{"formula": "monoclinic zirconium(IV) oxide", "sg": "P2₁/c", "case": "Ir at the Zr position, charge -2, spin 1/2, about C1 symmetry, nucleus: Zr with 7 O at 2.03 to 2.29 Å, 3.81 Å from the atom with the most spin", "xc": "DD-PBE0 on HSE06 geometries", "remark": "not checked against measurements; this charge is never the stable one", "quadrupole coupling eQVzz/h of ⁹¹Zr [MHz]": -26.4}
{"formula": "wurtzite aluminium nitride", "case": "complex formed by H in an interstitial position and Zr at the Al position, charge -1, spin 1/2, about Cs symmetry, nucleus: Zr with 1 H at 1.85 Å and 5 N at 2.09 to 2.81 Å, part of the defect and with the most spin", "xc": "DD-PBE0 on HSE06 geometries", "remark": "not checked against measurements", "quadrupole coupling eQVzz/h of ⁹¹Zr [MHz]": 63.3}
{"formula": "HfZrO₄ (hafnium zirconate)", "sg": "Pc", "case": "complex formed by F at the O position and Al at the Zr position, polar orthorhombic phase, Hf and Zr in alternate (001) planes, charge -1, spin 1/2, on the O site with 1 Hf and 2 Zr at a mean 2.11 Å, about C1 symmetry, nucleus: Zr with 6 O at 2.08 to 2.44 Å and 1 F at 2.47 Å, with the most spin", "xc": "HSE06 hybrid DFT", "remark": "not checked against measurements", "quadrupole coupling eQVzz/h of ⁹¹Zr [MHz]": -28.7, "field-gradient asymmetry η": 0.87}